First-principles data

r²SCAN predicts that BaSc2S3 [P-3m1] has a wavelength (dip in reflectance) of 500 nm and a reflectance (dip in reflectance) of 5 %.
HSE gives triclinic TlBi2MnO6 [P1] a calculated least direct gap of 2.41 eV and a calculated band gap with spin-orbit coupling of 2.28 eV.